* BaAgZn2 (R-3m), neutral B interstitial, 32-atom cell, from the pure elements: MACE-MPA-0 (machine-learned potential) defect formation energy 2.0 eV